Simulation summary

Calculations on GaPSr (P3m1) with DFT-HSE06 yield a calculated E_gap of 0.15 eV.